Calculated properties

TiGaN2 in P4/mmm, no. 123
functional: rSCAN
remark: doubtful: the cell and its end members may not have kept one structure
mixing enthalpy with respect to Fm-3m GaN and Fm-3m TiN: 159.0 meV/atom